Q: What does PBEsol give for a film with its surfaces parallel to the (100) planes of CuHfSc (≈8 Å thick, Cu → Li substitution at the outermost Cu sites)?
A: The work function Φ is 3.2 eV.

Task: estimate the HISS+SOC result for a (001) film of La3Ga2Ge4 (about 8 Å thick (on the ordered crystal's own axes), with In for the outermost Ga).
Answer: work function Φ 4.3 eV